Simulation summary

Q: What does r2SCAN+rVV10 give for the (101) surface of Mo₃Sb₄AsTe₂ (space group I4/mmm, tetragonal) (remark: may be polar)?
A: The surface energy is 1.27 J/m2.

Task: estimate the DFT (r2SCAN) result for the (011̄5) surface of Fe₃O₂(O₂)₃ (space group R3̄m, rhombohedral).
Answer: surface energy 0.59 J/m2